Compound, Symmetry, Theory, Result
orthorhombic Hf2ZrNi2AuZn3, Amm2, r2SCAN, nearest neighbours (Ni–Zn) 2.53 Å; nearest neighbours (Au–Zn) 2.58 Å; nearest neighbours (Hf–Ni) 2.71 Å; nearest neighbours (Zr–Ni) 2.73 Å
tetragonal Ti2In3, P4/m, r2SCAN, nearest neighbours (In–In) 2.88 Å; nearest neighbours (Ti–In) 2.93 Å
hexagonal CaNi3Sn2, P63/mmc, r2SCAN, nearest neighbours (Ni–Sn) 2.48 Å; nearest neighbours (Ni–Ni) 2.64 Å; nearest neighbours (Ca–Sn) 3.20 Å
hexagonal Y8AuIn3, P63mc, r2SCAN, nearest neighbours (Y–Au) 2.83 Å; nearest neighbours (Y–In) 3.10 Å; nearest neighbours (Y–Y) 3.42 Å